Calculations on Zn2Al3GaO8 (R-3m) with MACE-MPA-0 (machine-learned potential) yield a formation energy from the elements of -2.56 eV atom⁻¹. With GGA-PBEsol, we obtain for fergusonite lutetium niobate (C2/c) a formation energy from the elements of -3.20 eV atom⁻¹. With GGA-PBEsol, we obtain for Y6Hg2AlIn3 (I4mm) a formation energy from the elements of -0.55 eV atom⁻¹. With vdW-DF3-opt1, we obtain for TaMoPt4 (Pmmm) a formation energy from the elements of -0.57 eV atom⁻¹. Calculations on PbGe8C (R3m) with r²SCAN yield a formation energy from the elements of 0.39 eV atom⁻¹. Calculations on Pt3Si (I4/mcm) with r²SCAN+SOC yield a formation energy from the elements of -0.46 eV atom⁻¹. Experiment gives Pt3Si (phase not stated) a formation enthalpy of -210.9 kJ/mol. With HSE, we obtain for Ga4Sn2TeS (I-4) a formation energy from the elements of -0.22 eV atom⁻¹. Calculations on LaAlCl6 (Fm-3m) with HSE yield a formation energy from the elements of -1.99 eV atom⁻¹. With GGA-PBEsol, we obtain for Lu2AlGaN4 (C2/m) a formation energy from the elements of -1.21 eV atom⁻¹. With GGA-PBEsol, we obtain for Ta2VN3 (Amm2) a formation energy from the elements of -1.29 eV atom⁻¹. Calculations on CaH4O2Br2 (C2/m) with r²SCAN yield a formation energy from the elements of -1.53 eV atom⁻¹. Calculations on NiCoS2 (P-4m2) with SCAN+rVV10 yield a formation energy from the elements of -0.42 eV atom⁻¹.